Simulation summary

1. interstitial H in non-crystalline Ga2O3, independent structural model 8 with 180 atoms: r²SCAN + transition-state theory (remark: a learned potential made the glass; not checked against measurements) proton-to-deuteron diffusion coefficient ratio at 100 °C 1.0, proton-to-deuteron diffusion coefficient ratio at 200 °C 1.1, proton-to-deuteron diffusion coefficient ratio at 300 °C 1.1, proton-to-deuteron diffusion coefficient ratio at 400 °C 1.1